Compound  Space group  Case  Method  Volume [Å^3/atom]
Cs3SO4H  P-43m, No. 215  +1% uniaxial strain along [111]  r2SCAN  24